Computed values

Within RPBE + defect scattering theory, Cu on Mo's site in Mo (space group Im-3m) is found to have a residual resistivity in the dilute limit of 5.48 μΩ cm per at.%.
Ni vacancy in NiSi2 (space group Fm-3m) was studied in LAK + defect scattering theory (remark: not checked against measurements; the real crystal may never be dilute in its defects), where its residual resistivity in the dilute limit equals 18.8 μΩ cm per at.%.
Interstitial Cl in HfSi2 (space group Cmcm) was studied in RPBE + defect scattering theory (remark: not checked against measurements; a host atom left its site as it relaxed; another form has nearly the same energy), where its residual resistivity in the dilute limit (averaged over directions) equals 65.6 μΩ cm per at.%.
Rh vacancy in Rh2Si (space group Pnma) (the 4c Rh site whose nearest neighbor is Si at 2.47 Å) was studied in PBEsol + defect scattering theory (remark: not checked against measurements), where its residual resistivity in the dilute limit (averaged over directions) equals 33.6 μΩ cm per at.%.
Within PBEsol + defect scattering theory, Ru at a substitutional site (Ru_Au) in Au (space group Fm-3m) (remark: it's magnetic in only some functionals) is found to have a residual resistivity in the dilute limit of 8.39 μΩ cm per at.%.
A Ti-on-Nb substitution (Ti_Nb) in NbSi2 (space group P6222) was studied in RPBE + defect scattering theory (remark: not checked against measurements), where its residual resistivity in the dilute limit (averaged over directions) equals 10.4 μΩ cm per at.%.
Cl in an interstitial position (Cl_i) in VSi2 (space group P6222) was studied in RPBE + defect scattering theory (remark: not checked against measurements; only the initial slope, as a whole at.% may add far less), where its residual resistivity in the dilute limit (averaged over directions) equals 89.0 μΩ cm per at.%.
O in an interstitial position (O_i) in OsSi (space group Pm-3m) was studied in PBEsol + defect scattering theory (remark: not checked against measurements; spin-orbit coupling would change it), where its residual resistivity in the dilute limit equals 25.1 μΩ cm per at.%.